Crystal; Case; Functional; Remark; Result
reduced-density amorphous InGaZnO4 (ρ = 5.53 g cm⁻³); "O atom (bonded to 3 In, 1 Ga and 1 Zn; to 2 In, 1 Ga and 1 Zn without the defect; 3.81 Å from the defect) at interstitial H (charge +1; as a hydroxyl; nearest metals Zn at 2.3 Å, Ga at 2.5 Å, In at 2.6 Å, Zn at 2.8 Å and In at 2.9 Å)"; HSE06 on r2SCAN geometries; "such values missed their lab check; a learned potential made the glass"; ¹⁷O quadrupolar coupling constant C_Q -2.01 MHz
amorphous phase of In-Ga-Zn-O with 4:1:1 cation stoichiometry; "O atom (bonded to 3 In; 2.89 Å from the defect) at an O vacancy (charge +2; the missing O was bonded to 4 In; nearest metals In at 2.3 Å, In at 2.3 Å, In at 2.5 Å, In at 2.6 Å and Ga at 3.7 Å)"; r2SCAN; "such values missed their lab check; a learned potential made the glass"; "¹⁷O quadrupolar coupling constant C_Q 5.39 MHz; electric-field-gradient (EFG) asymmetry η 0.75"
amorphous In-Ga-O with In:Ga = 1:1; "O atom (bonded to 1 In and 3 Ga; 2.66 Å from the defect) at an O vacancy holding two H (charge 0; as two H on metals; the missing O was bonded to 1 In and 2 Ga; nearest metals Ga at 1.8 Å, In at 2.1 Å, Ga at 2.9 Å, Ga at 3.0 Å and Ga at 3.3 Å)"; r2SCAN; "such values missed their lab check; a learned potential made the glass; includes a lasting rearrangement of the glass"; "¹⁷O quadrupolar coupling constant C_Q 2.77 MHz; electric-field-gradient (EFG) asymmetry η 0.66"
amorphous In-Ga-Zn oxide (In:Ga:Zn = 2:1:1); O atom (bonded to 1 In, 1 Ga and 1 Zn at 1.84 to 2.27 Å), defect-free, quenched sample 1; LAK on r2SCAN geometries; "such values missed their lab check; a learned potential made the glass"; ¹⁷O quadrupolar coupling constant C_Q 3.56 MHz